According to ωB97X-D3(BJ), gaseous RuClBr3⁺ (doublet, cation of: tribromochlororuthenium) has a Ru–Cl separation of 2.116 angstrom, a Ru–Br distance (center to ligand) of 2.249 angstrom, an angle subtended at Ru by two Br atoms of 108 degrees, a smallest angle subtended at ruthenium by its bromine and chlorine neighbours of 108 degrees and a largest Br–Ru–Cl bond angle of 113 degrees.
At the ωB97X-D3(BJ) level, the gas-phase ligand exchange Ru(C2H5)Cp(CO)2 + SiH2Cl2 → RuCpCl(CO)2 + SiH2ClCH2CH3 shows a new Ru–Cl bond length in the first product of 2.37 angstrom, a Mayer bond order between the newly bonded Ru and Cl atoms in the first product of 0.89, a Hirshfeld charge q(Ru) in the first product of 0.33 e, a Si-C distance (new bond, second product) of 1.86 angstrom, a Mayer bond order (MBO) of the newly formed Si–C bond in the second product of 1.08 and a Hirshfeld atomic charge of Si in the second reaction product of 0.34 e.
At the PBE0-D3(BJ) level, gaseous RuCl2 (remark: spin-orbit coupling is treated only roughly) shows a Ru-Cl bond distance, center to ligand of 2.234 angstrom, a q_IAO of the central Ru of 0.93 e and a central-atom Ru charge from Bader charge analysis of 1.05 e.
According to ωB97X-D3(BJ), the product complex (PC) for the abstraction RuCl4(g) + SiH3(g) → RuCl3(g) + SiH3Cl(g) (S = 1/2) has a r(Ru–Cl) of the scissile bond of 3.71 angstrom, a Mayer bond order of the Ru–Cl bond broken in the reaction of 0.03, a Si–Cl separation for the bond created by the reaction of 2.00 angstrom and a silicon-chlorine bond order from Mayer analysis for the bond that the reaction forms of 1.30.
At the ωB97X-D3(BJ) level, the gas-phase ligand exchange Ru(acac)2(CO)2 + SiH2Cl2 → Ru(acac)Cl(CO)2 + SiH2ClOC(CH3)(CHC(CH3)(O)) (acac: acetylacetonate) shows a new Ru–Cl bond length in the first product of 2.31 angstrom, a Mayer bond order between the newly bonded Ru and Cl atoms in the first product of 1.01, a Hirshfeld charge q(Ru) in the first product of 0.46 e, a Si-O distance (new bond, second product) of 1.72 angstrom, a Mayer bond order (MBO) of the newly formed Si–O bond in the second product of 1.38 and a Hirshfeld atomic charge of Si in the second reaction product of 0.35 e.
According to ωB97X-D3(BJ), the RuCl2(CO)3···SiH2 reactant complex on the gas-phase insertion pathway to Ru(SiH2Cl)Cl(CO)3 (multiplicity = 1) has a r(Ru–Cl) of the scissile bond of 2.43 angstrom, a Mayer bond order of the Ru–Cl bond broken in the reaction of 0.52, a Ru–Si separation for the bond created by the reaction of 2.82 angstrom, a ruthenium-silicon bond order from Mayer analysis for the bond that the reaction forms of 0.29, a Si–Cl separation for the bond created by the reaction of 2.23 angstrom and a silicon-chlorine bond order from Mayer analysis for the bond that the reaction forms of 0.76.
At the ωB97X-D3(BJ) level, the gas-phase ligand exchange Ru(C2H5)Cp(CO)2 + AlCl3 → RuCpCl(CO)2 + Al(C2H5)Cl2 shows a new Ru–Cl bond length in the first product of 2.37 angstrom, a Mayer bond order between the newly bonded Ru and Cl atoms in the first product of 0.89, a Hirshfeld charge q(Ru) in the first product of 0.33 e, an Al-C distance (new bond, second product) of 1.93 angstrom, a Mayer bond order (MBO) of the newly formed Al–C bond in the second product of 1.09 and a Hirshfeld atomic charge of Al in the second reaction product of 0.55 e.